Calculated properties

| Compound | Space group | System | Method | Surface energy of the lowest termination of (010) at the Ge-rich limit [J/m²] |
|---|---|---|---|---|
| Ca7Al4Ge6 | Cmmm | face: (0 1 0), rich: Ge | r2SCAN | 0.49 |